Rh(acac)3 adsorbed on Rh(111) precovered with 3.8 NH per nm², 1.57 nm² cell, acac: acetylacetonate by rev-vdW-DF2 => shortest adsorbate-to-substrate C–Rh bond distance 2.15 angstrom, shortest adsorbate-to-substrate O–Rh bond distance 2.04 angstrom, length of the longest C-C bond within the adsorbed species 1.52 angstrom, max. Rh-O bond length (adsorbate) 2.07 angstrom, max. C-O bond length (adsorbate) 1.41 angstrom